tetragonal Ni12CdAl3 (P4/mmm, no. 123) by PBEsol -> magnetic moment 0.21 μB per atom